First-principles data

When the C-F pair (interstitial C and F off-centre on a vacant Ru site) in Ru [P63/mmc, No. 194] (96 atoms in the defect-free supercell) is calculated with r²SCAN (remark: not checked against measurements; may include binding to the vacancy beside F; the interaction reaches far, so further shells and periodic images may matter; only an order of magnitude, with no vibrational entropy), the log10 of the equilibrium association constant K = [XY]/([X][Y]) in dilute solution at 100 °C (pair and free-solute concentrations per host atom) is 12.3 and the log10 of the equilibrium association constant K = [XY]/([X][Y]) in dilute solution at 400 °C (pair and free-solute concentrations per host atom) is 7.0.